Relaxed structures from a DFT study of Si on Sb's site at the Sb core of the 30° Shockley partial in AlSb (F-43m)

They can include metastable forms and reference structures, such as a clean host or a free molecule. Learned potentials proposed many of the starting structures, and made any amorphous part.

The defect in the dipole's cell (Al288Sb287Si, charge -1), relaxed in r2SCAN:
576
Lattice="23.3494 -21.4254 1.0394 22.1577 21.4254 -0.9375 0 0 17.4789" pbc="T T T"
Sb 13.611 10.247 -0.399
Al 16.152 11.129 -0.262
Al 31.295 11.149 -0.33
Sb 18.726 6.68 -0.211
Sb 26.309 6.67 -0.178
Al 21.255 7.562 -0.175
Al 28.824 7.558 -0.238
Sb 21.229 10.236 -0.19
Sb 28.791 10.23 -0.241
Al 23.755 11.124 -0.185
Sb 16.184 13.812 -0.234
Al 18.724 14.698 -0.156
Al 26.278 14.694 -0.179
Sb 23.867 3.105 -0.09
Al 18.789 4.007 -0.137
Al 26.381 3.997 -0.118
Sb 23.759 13.799 -0.147
Sb 18.795 17.375 -0.064
Sb 26.307 17.366 -0.098
Al 23.994 0.433 0.042
Al 21.335 18.282 -0.038
Al 16.547 0.447 0.061
Sb 14.098 -0.486 0.176
Al 14.126 -3.162 0.3
Al 29.269 -3.116 0.254
Sb 31.911 -7.56 0.422
Sb 34.465 -3.907 0.416
Al 11.685 -6.84 0.507
Al 34.444 -6.612 0.524
Sb 11.7 -4.219 0.536
Sb 9.139 -7.624 0.643
Al 6.654 -3.14 0.776
Al 37.027 -3.064 0.91
Sb 6.718 -0.457 0.948
Al 4.275 0.477 1.049
Sb 44.906 -0.462 1.164
Al 42.407 0.446 1.231
Sb 4.618 3.138 1.32
Sb 37.195 -0.403 1.366
Al 7.195 3.992 1.406
Sb 7.243 6.679 1.498
Al 37.579 4.082 1.615
Sb 37.619 6.744 1.655
Al 9.791 7.545 1.702
Sb 12.42 3.021 1.822
Sb 35.072 3.26 1.809
Al 32.586 7.624 1.804
Sb 32.568 10.283 1.83
Al 12.344 11.171 1.761
Sb 14.902 6.665 1.867
Sb 30.093 6.681 1.938
Sb 17.427 10.24 1.935
Si 10.431 -0.68 1.976
Al 14.934 3.978 1.95
Al 30.157 4.005 2.004
Sb 22.525 6.672 2.017
Al 17.436 7.559 1.959
Al 25.046 7.56 2.007
Sb 25.016 10.233 1.995
Al 19.961 11.127 1.992
Al 27.534 11.125 1.951
Sb 19.979 13.805 2.031
Sb 27.534 13.796 1.985
Al 22.509 14.698 2.048
Sb 32.741 -0.451 2.12
Sb 20.071 3.113 2.07
Sb 27.651 3.108 2.07
Al 22.592 3.998 2.082
Sb 22.566 17.374 2.141
Al 25.093 18.281 2.114
Sb 25.299 -0.459 2.221
Al 12.616 0.343 2.244
Al 20.229 0.444 2.249
Al 27.81 0.436 2.182
Sb 17.725 -0.45 2.3
Sb 20.404 -18.298 2.394
Al 22.925 -17.393 2.357
Sb 22.994 -14.716 2.441
Sb 22.926 -4.015 2.378
Al 17.865 -3.123 2.408
Al 25.447 -3.129 2.382
Al 17.973 -13.804 2.505
Al 25.524 -13.827 2.452
Sb 17.976 -11.134 2.533
Sb 25.547 -11.148 2.483
Al 28.081 -10.262 2.531
Al 20.493 -10.248 2.484
Sb 20.469 -7.575 2.467
Sb 28.072 -7.583 2.501
Al 22.988 -6.688 2.45
Sb 15.366 -4.026 2.503
Sb 30.564 -4.01 2.481
Al 33.091 -3.075 2.533
Al 15.415 -6.697 2.553
Al 30.605 -6.687 2.582
Al 10.4 -3.071 2.581
Al 35.056 0.721 2.618
Sb 33.166 -11.18 2.69
Al 12.934 -10.279 2.676
Sb 12.917 -7.62 2.713
Sb 35.716 -7.555 2.741
Al 7.885 -6.724 2.838
Sb 7.927 -4.067 2.896
Al 8.372 0.369 2.929
Al 38.266 -6.7 2.98
Sb 38.327 -4.021 3.07
Al 40.891 -3.143 3.169
Sb 3.089 -0.462 3.237
Al 0.598 0.455 3.3
Sb 41.154 -0.473 3.397
Al 38.657 0.401 3.502
Sb 8.516 3.035 3.559
Sb 38.803 3.103 3.75
Al 11.07 3.904 3.925
Sb 11.077 6.612 3.915
Al 36.366 7.614 3.861
Al 33.868 4.181 4.005
Sb 33.828 6.82 3.995
Al 13.607 7.55 4.026
Sb 13.612 10.247 3.971
Al 31.309 11.149 4.035
Al 28.832 7.571 4.127
Sb 28.798 10.243 4.125
Al 16.151 11.136 4.109
Sb 16.175 13.821 4.14
Sb 16.245 3.106 4.175
Sb 31.425 3.109 4.176
Al 18.778 3.995 4.234
Al 26.383 3.999 4.249
Sb 18.72 6.672 4.159
Sb 26.318 6.673 4.188
Al 21.25 7.559 4.195
Sb 21.231 10.235 4.178
Al 23.757 11.128 4.184
Sb 23.772 13.805 4.22
Al 18.716 14.7 4.218
Al 26.295 14.703 4.185
Al 31.519 0.412 4.329
Sb 23.872 3.108 4.276
Sb 18.775 17.376 4.318
Sb 26.357 17.382 4.266
Al 21.314 18.281 4.337
Sb 21.533 -0.454 4.42
Sb 29.018 -0.46 4.412
Al 16.372 0.44 4.441
Al 24.035 0.437 4.398
Sb 24.171 -18.291 4.537
Sb 13.844 -0.469 4.536
Al 19.148 -17.399 4.596
Al 26.711 -17.392 4.551
Sb 26.785 -14.713 4.641
Al 21.733 -13.824 4.634
Sb 24.257 -7.581 4.644
Sb 19.146 -4.018 4.587
Sb 26.729 -4.023 4.59
Al 21.655 -3.126 4.554
Al 29.254 -3.122 4.631
Sb 19.214 -14.719 4.673
Al 29.326 -13.83 4.709
Sb 21.75 -11.146 4.667
Sb 29.361 -11.144 4.729
Al 16.719 -10.251 4.73
Al 24.275 -10.257 4.664
Sb 16.695 -7.583 4.72
Al 19.205 -6.69 4.655
Al 26.786 -6.698 4.672
Al 14.077 -3.131 4.679
Sb 14.213 -11.156 4.828
Al 31.901 -10.253 4.849
Sb 31.917 -7.556 4.791
Sb 11.56 -3.966 4.847
Sb 34.484 -3.905 4.781
Al 11.618 -6.659 4.867
Al 34.452 -6.612 4.89
Sb 9.131 -7.611 5.006
Al 6.729 -3.139 5.115
Sb 7.027 -0.459 5.181
Al 35.116 0.719 5.233
Al 37.068 -3.097 5.259
Al 4.492 0.445 5.357
Sb 44.825 -0.462 5.559
Al 42.328 0.449 5.638
Sb 37.432 -0.471 5.714
Sb 4.652 3.122 5.675
Al 7.215 3.986 5.725
Sb 7.254 6.674 5.849
Al 37.606 4.084 5.955
Sb 37.628 6.746 6.025
Sb 35.116 3.236 6.133
Al 9.798 7.544 6.061
Al 12.344 11.173 6.129
Sb 12.394 3.042 6.212
Sb 14.896 6.66 6.241
Al 32.579 7.634 6.207
Sb 32.565 10.291 6.213
Al 14.936 3.973 6.329
Al 30.146 4.01 6.341
Sb 30.087 6.686 6.307
Al 17.434 7.555 6.329
Sb 17.426 10.237 6.302
Al 27.531 11.114 6.321
Sb 20.076 3.113 6.435
Sb 27.642 3.109 6.44
Al 22.596 3.997 6.45
Sb 22.526 6.671 6.384
Al 25.047 7.556 6.373
Sb 25.013 10.229 6.364
Al 19.962 11.124 6.36
Sb 19.985 13.801 6.396
Sb 27.519 13.783 6.36
Al 22.514 14.698 6.412
Sb 32.96 -0.39 6.472
Sb 22.576 17.375 6.497
Al 25.104 18.288 6.464
Sb 17.745 -0.456 6.59
Sb 25.268 -0.462 6.614
Al 20.246 0.443 6.577
Al 27.767 0.436 6.583
Al 22.913 -17.392 6.73
Sb 20.387 -18.296 6.769
Sb 22.989 -14.714 6.812
Al 25.517 -13.818 6.823
Sb 20.466 -7.574 6.844
Al 22.986 -6.69 6.824
Sb 15.372 -4.037 6.838
Sb 22.922 -4.017 6.754
Sb 30.589 -3.987 6.845
Al 17.87 -3.126 6.759
Al 25.442 -3.131 6.756
Al 12.669 0.418 6.795
Al 17.979 -13.801 6.873
Sb 17.977 -11.131 6.908
Sb 25.549 -11.14 6.852
Al 28.083 -10.254 6.902
Al 20.494 -10.247 6.858
Sb 28.082 -7.572 6.871
Al 15.421 -6.707 6.905
Al 30.618 -6.671 6.95
Al 33.122 -3.04 6.89
Al 12.932 -10.278 7.007
Sb 12.915 -7.617 6.995
Sb 33.168 -11.182 7.057
Sb 35.712 -7.553 7.114
Al 7.872 -6.757 7.215
Al 10.386 -3.279 7.176
Sb 7.869 -4.098 7.301
Al 38.26 -6.695 7.361
Sb 38.308 -4.013 7.468
Sb 3.146 -0.452 7.513
Al 8.003 0.472 7.527
Al 40.869 -3.133 7.552
Al 0.645 0.455 7.609
Sb 10.374 -0.665 7.809
Sb 41.06 -0.456 7.82
Sb 8.465 3.103 7.949
Al 38.555 0.476 7.963
Sb 38.787 3.15 8.135
Al 36.361 7.624 8.227
Al 11.056 3.917 8.322
Al 33.867 4.06 8.347
Sb 11.065 6.62 8.289
Sb 13.611 10.249 8.34
Sb 33.853 6.731 8.353
Al 13.603 7.552 8.398
Al 31.294 11.145 8.408
Sb 16.271 3.111 8.545
Sb 31.39 3.136 8.534
Sb 18.728 6.682 8.528
Al 28.824 7.556 8.501
Sb 21.23 10.237 8.549
Sb 28.79 10.228 8.497
Al 16.154 11.13 8.477
Sb 16.185 13.813 8.505
Al 31.606 0.473 8.616
Sb 23.867 3.105 8.648
Al 18.794 4.009 8.601
Al 26.381 3.996 8.621
Sb 26.308 6.669 8.561
Al 21.257 7.562 8.564
Al 23.755 11.124 8.554
Sb 23.758 13.799 8.592
Al 18.725 14.699 8.582
Al 26.277 14.691 8.558
Sb 26.305 17.366 8.64
Sb 29.097 -0.449 8.746
Sb 18.796 17.376 8.675
Al 21.337 18.283 8.7
Sb 21.48 -0.453 8.8
Al 23.992 0.433 8.781
Al 16.567 0.452 8.79
Sb 24.182 -18.292 8.895
Al 26.722 -17.394 8.902
Al 21.64 -3.124 8.925
Sb 14.113 -0.488 8.881
Al 19.148 -17.394 8.975
Sb 19.214 -14.715 9.046
Sb 26.789 -14.716 8.999
Al 21.733 -13.822 9.006
Sb 21.755 -11.144 9.037
Al 24.279 -10.254 9.035
Sb 24.265 -7.578 9.014
Al 19.191 -6.687 9.026
Al 26.793 -6.691 9.04
Sb 19.127 -4.013 8.959
Sb 26.74 -4.015 8.957
Al 14.14 -3.17 9.041
Al 29.269 -3.116 8.994
Al 29.333 -13.842 9.067
Sb 29.362 -11.153 9.095
Al 16.706 -10.251 9.101
Sb 16.676 -7.579 9.094
Sb 14.187 -11.13 9.195
Al 31.9 -10.258 9.217
Sb 31.912 -7.561 9.162
Al 11.687 -6.862 9.239
Sb 11.709 -4.234 9.245
Sb 34.465 -3.908 9.156
Al 34.444 -6.613 9.264
Sb 9.136 -7.627 9.378
Al 6.653 -3.15 9.503
Al 37.027 -3.064 9.649
Sb 6.706 -0.457 9.658
Al 4.257 0.48 9.777
Sb 44.91 -0.462 9.899
Al 42.409 0.446 9.969
Sb 37.195 -0.404 10.106
Sb 4.613 3.139 10.057
Al 7.184 4.005 10.129
Sb 7.24 6.687 10.233
Al 37.579 4.082 10.354
Sb 37.619 6.745 10.394
Al 9.792 7.543 10.441
Sb 35.072 3.26 10.548
Al 32.586 7.623 10.543
Al 12.344 11.171 10.501
Sb 12.437 3.069 10.569
Sb 14.908 6.679 10.608
Sb 32.567 10.283 10.57
Sb 10.437 -0.671 10.731
Al 14.963 3.999 10.694
Al 30.157 4.004 10.743
Sb 30.093 6.68 10.678
Al 17.444 7.566 10.7
Al 25.045 7.557 10.747
Sb 17.429 10.245 10.675
Sb 25.013 10.23 10.735
Al 19.963 11.129 10.732
Al 27.532 11.117 10.691
Sb 27.524 13.787 10.725
Sb 20.071 3.113 10.81
Sb 27.651 3.108 10.809
Al 22.593 3.997 10.822
Sb 22.524 6.671 10.757
Sb 19.98 13.807 10.771
Al 22.509 14.699 10.788
Sb 32.741 -0.451 10.859
Al 27.809 0.435 10.921
Sb 22.565 17.375 10.88
Al 25.092 18.281 10.854
Sb 25.298 -0.459 10.96
Sb 17.721 -0.45 11.041
Al 12.821 0.441 11.006
Al 20.227 0.444 10.988
Sb 20.405 -18.298 11.133
Al 22.926 -17.393 11.095
Sb 22.926 -4.015 11.117
Al 17.871 -3.123 11.147
Al 25.447 -3.129 11.122
Sb 22.994 -14.717 11.18
Al 17.973 -13.804 11.244
Al 25.524 -13.827 11.19
Sb 25.548 -11.148 11.222
Al 20.493 -10.248 11.224
Sb 20.469 -7.575 11.206
Sb 28.072 -7.583 11.24
Al 22.989 -6.688 11.189
Sb 15.371 -4.028 11.245
Sb 30.564 -4.01 11.221
Sb 17.976 -11.134 11.272
Al 28.081 -10.263 11.269
Al 15.417 -6.702 11.292
Al 30.605 -6.688 11.321
Al 33.091 -3.075 11.272
Sb 33.166 -11.182 11.43
Al 12.934 -10.279 11.416
Al 10.405 -3.282 11.365
Al 35.056 0.721 11.358
Sb 12.916 -7.617 11.455
Sb 35.716 -7.555 11.481
Al 7.878 -6.752 11.579
Sb 7.889 -4.09 11.641
Al 38.267 -6.7 11.719
Al 8.164 0.452 11.738
Sb 38.327 -4.02 11.809
Al 40.891 -3.143 11.908
Sb 3.09 -0.462 11.975
Al 0.598 0.455 12.038
Sb 41.156 -0.473 12.135
Al 38.658 0.401 12.241
Sb 8.502 3.08 12.302
Sb 38.804 3.103 12.488
Al 36.366 7.615 12.6
Al 11.081 3.901 12.694
Al 33.868 4.181 12.744
Sb 11.073 6.61 12.658
Sb 33.828 6.82 12.735
Sb 13.611 10.246 12.712
Al 13.606 7.549 12.771
Al 16.15 11.135 12.849
Al 31.31 11.146 12.776
Sb 16.248 3.109 12.922
Sb 31.425 3.109 12.915
Sb 18.72 6.673 12.9
Sb 26.318 6.672 12.928
Al 21.251 7.559 12.935
Al 28.832 7.57 12.868
Sb 21.23 10.235 12.918
Sb 28.798 10.242 12.866
Al 23.756 11.126 12.924
Sb 16.174 13.82 12.88
Al 26.293 14.699 12.929
Sb 23.872 3.108 13.016
Al 18.782 3.997 12.977
Al 26.383 3.998 12.988
Sb 23.769 13.804 12.961
Al 18.715 14.699 12.958
Sb 26.348 17.377 13.009
Al 24.034 0.437 13.138
Al 31.519 0.412 13.069
Sb 18.775 17.376 13.057
Al 21.313 18.281 13.078
Sb 21.53 -0.454 13.161
Sb 29.018 -0.46 13.151
Al 16.387 0.443 13.196
Sb 24.169 -18.291 13.275
Al 19.149 -17.4 13.335
Al 26.707 -17.39 13.291
Sb 19.147 -4.018 13.328
Sb 26.728 -4.023 13.33
Al 21.656 -3.125 13.293
Sb 13.855 -0.464 13.331
Sb 19.215 -14.72 13.412
Sb 26.783 -14.712 13.379
Al 21.733 -13.824 13.373
Al 29.324 -13.828 13.449
Sb 21.75 -11.146 13.406
Al 24.275 -10.257 13.403
Sb 24.257 -7.581 13.383
Al 19.206 -6.69 13.394
Al 26.787 -6.698 13.411
Al 14.09 -3.134 13.419
Al 29.254 -3.122 13.371
Sb 29.36 -11.143 13.468
Al 16.719 -10.252 13.469
Sb 16.695 -7.584 13.46
Sb 31.917 -7.557 13.53
Sb 34.484 -3.905 13.521
Sb 14.212 -11.155 13.568
Al 31.901 -10.253 13.589
Al 11.624 -6.676 13.625
Al 34.452 -6.612 13.63
Sb 11.58 -3.98 13.651
Sb 9.131 -7.613 13.752
Al 6.72 -3.155 13.879
Al 37.069 -3.097 13.998
Sb 6.99 -0.475 13.985
Al 35.117 0.72 13.972
Al 4.462 0.448 14.116
Sb 44.827 -0.462 14.299
Al 42.329 0.449 14.377
Sb 4.643 3.124 14.417
Sb 37.433 -0.471 14.453
Al 7.201 3.996 14.488
Sb 7.25 6.682 14.592
Al 37.606 4.084 14.694
Sb 37.628 6.745 14.764
Al 9.797 7.545 14.806
Sb 35.116 3.236 14.872
Al 32.579 7.634 14.947
Al 12.343 11.173 14.871
Sb 12.388 3.027 14.969
Sb 14.893 6.655 14.984
Sb 30.087 6.686 15.047
Sb 17.425 10.234 15.042
Sb 32.565 10.291 14.954
Al 14.929 3.966 15.076
Al 30.146 4.01 15.081
Sb 22.527 6.671 15.125
Al 17.431 7.553 15.07
Al 25.048 7.556 15.113
Sb 25.013 10.229 15.104
Al 19.96 11.122 15.1
Al 27.532 11.115 15.062
Sb 19.983 13.8 15.135
Sb 27.522 13.785 15.103
Sb 32.96 -0.39 15.211
Sb 20.077 3.113 15.177
Sb 27.642 3.109 15.18
Al 22.597 3.997 15.191
Al 22.512 14.697 15.153
Sb 22.573 17.374 15.238
Al 25.1 18.287 15.211
Sb 17.747 -0.456 15.344
Al 20.247 0.443 15.32
Al 27.767 0.436 15.323
Sb 25.267 -0.462 15.352
Sb 20.387 -18.296 15.508
Al 22.913 -17.392 15.471
Sb 22.922 -4.017 15.494
Al 17.871 -3.128 15.501
Al 25.442 -3.132 15.496
Sb 22.989 -14.714 15.551
Al 17.979 -13.801 15.612
Al 25.517 -13.818 15.564
Sb 17.978 -11.131 15.648
Sb 25.548 -11.14 15.592
Al 28.083 -10.255 15.643
Al 20.494 -10.247 15.597
Sb 20.466 -7.574 15.583
Sb 28.082 -7.573 15.61
Al 15.422 -6.705 15.646
Al 22.986 -6.69 15.563
Sb 15.374 -4.036 15.584
Sb 30.589 -3.988 15.584
Al 33.122 -3.04 15.629
Al 12.618 0.399 15.597
Al 30.617 -6.671 15.689
Sb 33.167 -11.182 15.797
Al 12.934 -10.281 15.751
Sb 12.92 -7.621 15.751
Sb 35.712 -7.553 15.853
Al 7.875 -6.752 15.962
Al 10.382 -3.226 15.969
Al 38.259 -6.696 16.102
Sb 7.878 -4.096 16.054
Sb 38.308 -4.014 16.207
Al 40.869 -3.133 16.292
Sb 3.137 -0.454 16.272
Al 8.029 0.46 16.31
Al 0.639 0.455 16.354
Sb 41.061 -0.456 16.559
Sb 10.373 -0.654 16.737
Al 38.555 0.475 16.702
Sb 8.461 3.103 16.693
Sb 38.787 3.15 16.874
Sb 11.063 6.619 17.029
Al 36.362 7.622 16.967
Al 11.051 3.914 17.08
Al 33.867 4.06 17.087
Sb 33.853 6.731 17.093
Al 13.599 7.55 17.14
Sb 16.268 3.106 17.287
Sb 31.39 3.136 17.273
Al 31.606 0.473 17.355
Sb 21.483 -0.453 17.541
Sb 29.097 -0.45 17.486
Sb 24.18 -18.292 17.636
Al 26.721 -17.394 17.65
Al 19.148 -17.394 17.715
Sb 26.788 -14.716 17.74
Al 21.733 -13.822 17.746
Sb 19.127 -4.013 17.7
Sb 26.74 -4.015 17.696
Al 21.64 -3.124 17.665
Sb 19.214 -14.715 17.785
Al 29.333 -13.842 17.816
Sb 29.362 -11.154 17.837
Sb 21.755 -11.144 17.776
Al 24.279 -10.254 17.775
Al 16.706 -10.25 17.84
Sb 16.677 -7.579 17.834
Sb 24.265 -7.578 17.753
Al 19.191 -6.687 17.766
Al 26.793 -6.691 17.78
Sb 14.189 -11.134 17.937
Al 31.9 -10.257 17.957
